At the r2SCAN+rVV10 level, polar orthorhombic (Pca21) ZrO2 with V on 6.25% of the cation sites and N on 3.12% of the anion sites (stress-free, one quasi-random Zr30V2O62N2 cell, single domain, axis 1 the long one and 3 along the polarization as counted from fluorite) shows a clamped-ion elastic constant C33 of 425 GPa.
At the r2SCAN+rVV10 level, the polar Pca2₁ phase of Hf₀.₂₅Zr₀.₇₅O₂ with 6.25 cat.% Al and compensating vacancies on 1.56% of O sites (mechanically free, single Zr₂₃Hf₇Al₂O₆₃ SQS, monodomain, long axis as 1, polarization as 3, sign of P taken from the fluorite reference) shows a clamped-ion elastic constant C33 of 443 GPa.